First-principles data

Compound & System & Functional & Remark & Result \\
\hline
F on O's site in amorphous Ga-Zn oxide (Ga:Zn = 2:1) & at an O site originally bonded to Ga at 1.85 Å, Ga at 1.90 Å, Ga at 1.90 Å, Fermi level at the conduction band minimum, against ½F2 and ½O2 & HSE06 & a learned potential made the glass; not checked against measurements; one site in one model & ΔE$_f$ (charge +1) 0.16 eV; ΔE$_f$ (charge -1) 0.32 eV \\
OH adsorbed on Mo(110) precovered with 10.7 F per nm² & 1.12 nm² cell & optB88-vdW//rev-vdW-DF2 & the same calculation in rev-vdW-DF2 missed its lab check on clean surfaces; the layer has a lower arrangement that the search missed & formation energy relative to H$_2$O(g) and H$_2$(g) -1.37 eV; E$_{ads}$ − E$_{ads}$(clean surface), positive if weaker 0.10 eV \\